Computed values

- hexagonal Nb4ZnAlC2 [#187], Nb-site Zr (Zr_Nb) (site 1 of 2), 1 in 16: r2SCAN+SOC substitution energy -0.40 eV
- ε-Fe5Al8, Al-site Mn (Mn_Al) (12-fold site), 1 in 16: DFT-PBEsol substitution energy 0.36 eV